{"compound": "rhombohedral NiTiF6", "space_group": "R-3", "system": "temperature: 300 K", "method": "r2SCAN+U", "κ_L,a [W/m-K]": 5.4, "LTC along the b-axis [W/m-K]": 5.4, "lattice thermal conductivity along [001] [W/m-K]": 8.0}
{"compound": "berlinite (AlPO4)", "space_group": "P3121", "method": "r²SCAN", "powder SHG coefficient [pm/V]": 0.23, "largest second-harmonic generation d coefficient for all-parallel polarisations [pm/V]": 0.34, "Miller's rule coefficient Δ [pm/V]": 0.102}
{"compound": "orthorhombic ScTi2N3", "space_group": "Immm", "method": "r²SCAN", "ħΩ_p [eV]": 6.1, "rms Fermi velocity √⟨v_F²⟩ [×10⁶ m/s]": 0.65, "logarithmic average phonon frequency ω_log [meV]": 36, "coupling-weighted RMS phonon energy [meV]": 44, "λ⟨ω²⟩ [meV²]": 1100, "phonon energy at which the cumulative electron-phonon coupling λ(ω) reaches half its total [meV]": 33}
{"compound": "KCrV2O7", "space_group": "P2/c", "system": "at 300 K", "method": "r2SCAN+U", "median speed of heat-carrying phonons along the highest-κ direction [km/s]": 2.7, "τ_median of heat carriers along the axis of largest κ [ps]": 5.4}
{"compound": "HoFeO3", "space_group": "Pnma", "system": "at 600 K", "method": "r2SCAN+U", "50% thermal conductivity accumulation frequency [1/cm]": 62, "90% thermal conductivity accumulation frequency [1/cm]": 278}
{"compound": "orthorhombic MgFe2O4", "space_group": "Cmcm", "method": "r2SCAN+U", "√⟨u_a²⟩ of O at 298 K [Å]": 0.072, "u_rms(O) along b at 298 K [Å]": 0.070, "rms vibrational amplitude of oxygen in the c direction at 298 K [Å]": 0.077}
{"compound": "orthorhombic YAlO3", "space_group": "Pmc21", "method": "r²SCAN", "elastic constant C11 [GPa]": 388, "elastic constant C12 [GPa]": 185, "elastic constant C13 [GPa]": 170, "elastic constant C22 [GPa]": 215, "elastic constant C23 [GPa]": 40.5, "elastic constant C33 [GPa]": 226}
{"compound": "tetragonal VO(PO4)", "space_group": "P4/n", "system": "temperature: 300 K", "method": "r2SCAN+rVV10", "size of cubic forces relative to harmonic forces in per cent for classical thermal motion": 13, "percentage share of four-phonon interactions in the scattering of heat-conducting phonons": 8, "tunnelling contribution as a percentage of thermal conductivity": 3}
{"compound": "B2 IrAl", "space_group": "Pm-3m", "system": "electron carriers", "method": "r2SCAN + spin-orbit coupling", "remark": "The undoped crystal's own electrons and holes change the coefficient by 10 μV/K or more up to 10²¹ per cm³ at 300 K, up to 10²¹ at 600 K and up to 10²¹ at 900 K, and the second set's often at heavier doping and lower temperature too. Those values hang on the overlap, and on giving electrons and holes the same relaxation time. HSE06 gives these bands no gap", "Seebeck coefficient at 300 K and a carrier concentration of 1e+18 cm⁻³ [uV/K]": -3, "Seebeck coefficient at 300 K and a carrier concentration of 1e+19 cm⁻³ [uV/K]": -3, "Seebeck coefficient at 300 K and a carrier concentration of 1e+20 cm⁻³ [uV/K]": -3, "Seebeck coefficient at 300 K and a carrier concentration of 1e+21 cm⁻³ [uV/K]": -4}
{"compound": "tetragonal Cu2AlBS4", "space_group": "I-4", "method": "r²SCAN", "Cu rms vibrational amplitude per axis at 0 K [pm]": 5.0, "Cu rms vibrational amplitude per axis at 300 K [pm]": 10.8}
{"compound": "cubic VRuAs", "space_group": "F-43m", "method": "r²SCAN", "shortest Ru–As bond length [Å]": 2.49, "shortest V–Ru bond length [Å]": 2.49}
{"compound": "monoclinic BaAl4O7", "space_group": "C2/c", "method": "r²SCAN", "static ε_r": 7}
{"compound": "orthorhombic Y2Ni2In", "space_group": "Cmmm", "method": "r²SCAN", "room-temperature resistivity [uOhm cm]": 18}
{"compound": "KPdPS4", "space_group": "P42/mnm", "method": "r2SCAN+rVV10", "rms vibrational amplitude of sulfur in the c direction at 298 K [Å]": 0.170, "u_rms of S perpendicular to c at 298 K [Å]": 0.180}
{"compound": "orthorhombic AgHgSI", "space_group": "Pmma", "method": "r2SCAN+rVV10", "remark": "without LO-TO splitting", "maximum zone-center phonon frequency (no LO-TO splitting) [1/cm]": 334}
{"compound": "tetragonal Ba2CaIn2O6", "space_group": "I4/mmm", "method": "r2SCAN + spin-orbit coupling", "Seebeck coefficient S (undoped, DOS scattering, 900 K) [uV/K]": -816}